According to r²SCAN + Boltzmann transport with electron-phonon scattering, CoTa₂ (space group #140) (remark: this method missed its lab check) has a phonon-limited resistivity at 295 K (along a) of 46.5 μΩ cm, a phonon-limited resistivity at 295 K (along c) of 49.2 μΩ cm, a phonon-limited resistivity at 295 K (from the conductivity's mean over directions) of 47.4 μΩ cm and an electron mean free path at 295 K, as ρλ over the phonon-limited resistivity of 2.61 nm.

According to r²SCAN + SOC + Boltzmann transport, Cu₃Sn (space group #194) (remark: the same calculation in r2SCAN missed its lab check) has a phonon-limited resistivity at 295 K (along a) of 7.76 μΩ cm, a phonon-limited resistivity at 295 K (along c) of 6.48 μΩ cm and a phonon-limited resistivity at 295 K (averaged over directions) of 7.28 μΩ cm.

At the PBEsol + Boltzmann transport level, In₂IrLi (space group #225) (remark: the same calculation in r2SCAN missed its lab check) shows a phonon-limited resistivity at 295 K of 8.75 μΩ cm, a phonon-limited resistivity at 373 K of 11.2 μΩ cm and a phonon-limited resistivity at 673 K of 20.4 μΩ cm.

According to RPBE + Boltzmann transport with electron-phonon scattering, L12 TaRh3 (space group Pm-3m) (remark: the same calculation in r2SCAN missed its lab check) has a phonon-limited resistivity at 295 K of 9.42 μΩ cm and an electron mean free path at 295 K, as ρλ over the phonon-limited resistivity of 10.6 nm.

At the r²SCAN + Boltzmann transport with electron-phonon scattering level, AuCuSn (space group #139) (remark: this method missed its lab check) shows a phonon-limited resistivity at 295 K (along a) of 9.22 μΩ cm, a phonon-limited resistivity at 295 K (along c) of 15.3 μΩ cm, a phonon-limited resistivity at 295 K (from the conductivity's mean over directions) of 10.6 μΩ cm and an electron mean free path at 295 K, as ρλ over the phonon-limited resistivity of 10.3 nm.

At the RPBE + Boltzmann transport with electron-phonon scattering level, B2 LuRh (remark: the same calculation in r2SCAN missed its lab check; may not be converged) shows a phonon-limited resistivity at 295 K of 3.87 μΩ cm and an electron mean free path at 295 K, as ρλ over the phonon-limited resistivity of 38.5 nm.

According to PBEsol + Boltzmann transport with electron-phonon scattering, rock-salt lanthanum monosulphide (space group #225) (remark: the same calculation in r2SCAN missed its lab check; without dispersion, so weakly bound layers or chains may lie too far apart) has a phonon-limited resistivity at 295 K of 13.8 μΩ cm and an electron mean free path at 295 K, as ρλ over the phonon-limited resistivity of 8.02 nm.

According to RPBE + Boltzmann transport, L10 titanium monoaluminide (remark: the same calculation in r2SCAN missed its lab check) has a phonon-limited resistivity at 295 K (along a) of 16.5 μΩ cm, a phonon-limited resistivity at 295 K (along c) of 29.7 μΩ cm and a phonon-limited resistivity at 295 K (averaged over directions) of 19.4 μΩ cm.

According to r²SCAN + Boltzmann transport with electron-phonon scattering, HfNi2Si2 (space group I4/mmm) (remark: this method missed its lab check) has a phonon-limited resistivity at 295 K (along a) of 15.3 μΩ cm, a phonon-limited resistivity at 295 K (along c) of 8.26 μΩ cm, a phonon-limited resistivity at 295 K (from the conductivity's mean over directions) of 11.9 μΩ cm and an electron mean free path at 295 K, as ρλ over the phonon-limited resistivity of 8.04 nm.

At the r²SCAN + Boltzmann transport level, nickeline (NiAs) (space group P63/mmc) (remark: this method missed its lab check; the lattice has imaginary phonons at 295 K in one or more functionals) shows a phonon-limited resistivity at 295 K (along a) of 14.6 μΩ cm, a phonon-limited resistivity at 295 K (along c) of 14.9 μΩ cm and a phonon-limited resistivity at 295 K (averaged over directions) of 14.7 μΩ cm.

At the r²SCAN + Boltzmann transport with electron-phonon scattering level, Ni2AuSn4 (space group R-3m) (remark: this method missed its lab check) shows a phonon-limited resistivity at 295 K (along a) of 7.83 μΩ cm, a phonon-limited resistivity at 295 K (along c) of 19.2 μΩ cm, a phonon-limited resistivity at 295 K (from the conductivity's mean over directions) of 9.76 μΩ cm and an electron mean free path at 295 K, as ρλ over the phonon-limited resistivity of 13.1 nm.

According to PBEsol + Boltzmann transport with electron-phonon scattering, Ba (space group Cmcm) (axes a < c < b) (remark: the structure isn't fully relaxed; the lattice has imaginary phonons at 295 K in one or more functionals; the phonons aren't converged) has a phonon-limited resistivity at 295 K (along a) of 55.2 μΩ cm, a phonon-limited resistivity at 295 K (along b) of 55.1 μΩ cm, a phonon-limited resistivity at 295 K (along c) of 81.6 μΩ cm, a phonon-limited resistivity at 295 K (from the conductivity's mean over directions) of 61.8 μΩ cm and an electron mean free path at 295 K, as ρλ over the phonon-limited resistivity of 4.10 nm.

According to PBEsol + Boltzmann transport with electron-phonon scattering, LuPd₂Sn (space group #225) (remark: the same calculation in r2SCAN missed its lab check) has a phonon-limited resistivity at 295 K of 42.7 μΩ cm and an electron mean free path at 295 K, as ρλ over the phonon-limited resistivity of 3.24 nm.

According to PBEsol + Boltzmann transport, hcp calcium metal (space group #194) has a phonon-limited resistivity at 295 K (along a) of 9.03 μΩ cm, a phonon-limited resistivity at 295 K (along c) of 7.42 μΩ cm and a phonon-limited resistivity at 295 K (averaged over directions) of 8.42 μΩ cm.

At the RPBE + Boltzmann transport with electron-phonon scattering level, CrB-type YSi (space group Cmcm) (axes c < a < b) (remark: the same calculation in r2SCAN missed its lab check) shows a phonon-limited resistivity at 295 K (along a) of 73.7 μΩ cm, a phonon-limited resistivity at 295 K (along b) of 38.9 μΩ cm, a phonon-limited resistivity at 295 K (along c) of 12.2 μΩ cm, a phonon-limited resistivity at 295 K (from the conductivity's mean over directions) of 24.7 μΩ cm and an electron mean free path at 295 K, as ρλ over the phonon-limited resistivity of 7.68 nm.

At the PBEsol + Boltzmann transport level, MoPt₂ (space group #71) (remark: the same calculation in r2SCAN missed its lab check; the lattice has imaginary phonons at 295 K in one or more functionals) shows a phonon-limited resistivity at 295 K (along a) of 8.66 μΩ cm, a phonon-limited resistivity at 295 K (along b) of 16.6 μΩ cm, a phonon-limited resistivity at 295 K (along c) of 24.2 μΩ cm and a phonon-limited resistivity at 295 K (averaged over directions) of 13.8 μΩ cm.

According to r²SCAN + Boltzmann transport with electron-phonon scattering, L12 LaTl₃ (space group #221) (remark: this method missed its lab check) has a phonon-limited resistivity at 295 K of 22.1 μΩ cm and an electron mean free path at 295 K, as ρλ over the phonon-limited resistivity of 5.97 nm.

At the r²SCAN + Boltzmann transport level, half-Heusler MgPtSb (space group #216) (remark: this method missed its lab check) shows a phonon-limited resistivity at 295 K of 11.6 μΩ cm, a phonon-limited resistivity at 373 K of 14.8 μΩ cm and a phonon-limited resistivity at 673 K of 26.8 μΩ cm.

According to r²SCAN + Boltzmann transport, L21 CuRh₂Sn (remark: this method missed its lab check) has a phonon-limited resistivity at 295 K of 4.63 μΩ cm, a phonon-limited resistivity at 373 K of 5.93 μΩ cm and a phonon-limited resistivity at 673 K of 10.7 μΩ cm.

At the r²SCAN + Boltzmann transport level, AlB2-type vanadium diboride (space group #191) (remark: this method missed its lab check) shows a phonon-limited resistivity at 295 K (along a) of 8.99 μΩ cm, a phonon-limited resistivity at 295 K (along c) of 6.29 μΩ cm and a phonon-limited resistivity at 295 K (averaged over directions) of 7.86 μΩ cm.

According to r²SCAN + Boltzmann transport, Ag₅Sr (space group #191) (remark: this method missed its lab check) has a phonon-limited resistivity at 295 K (along a) of 10.3 μΩ cm, a phonon-limited resistivity at 295 K (along c) of 4.59 μΩ cm and a phonon-limited resistivity at 295 K (averaged over directions) of 7.27 μΩ cm.

At the r²SCAN + SOC + Boltzmann transport level, Al₃Os₂ (space group #139) (remark: the same calculation in r2SCAN missed its lab check) shows a phonon-limited resistivity at 295 K (along a) of 15.1 μΩ cm, a phonon-limited resistivity at 295 K (along c) of 62.7 μΩ cm and a phonon-limited resistivity at 295 K (averaged over directions) of 20.3 μΩ cm.

According to PBEsol + Boltzmann transport with electron-phonon scattering, AuLi₃ (space group #225) (remark: the same calculation in r2SCAN missed its lab check; the lattice has imaginary phonons at 295 K in one or more functionals; the phonons aren't converged) has a phonon-limited resistivity at 295 K of 22.7 μΩ cm and an electron mean free path at 295 K, as ρλ over the phonon-limited resistivity of 5.34 nm.

According to r²SCAN + Boltzmann transport, LuOs₂ (space group #194) (remark: this method missed its lab check; the mean free path is too short for Boltzmann transport to be reliable) has a phonon-limited resistivity at 295 K (along a) of 116 μΩ cm, a phonon-limited resistivity at 295 K (along c) of 48.2 μΩ cm and a phonon-limited resistivity at 295 K (averaged over directions) of 78.9 μΩ cm.